Computed values

tetragonal intermetallic Ta3PdZn2 (P4/mmm, #123)
functional: PET-OMat-S (machine-learned potential)
formation energy: -0.09 eV atom⁻¹

tetragonal potassium palladium bromide K2PdBr4 (I4/mmm, #139)
functional: r2SCAN
formation energy: -1.45 eV atom⁻¹
experimental value: K2PdBr4 (P4/mmm): formation enthalpy = -938.1 kJ/mol (298 K)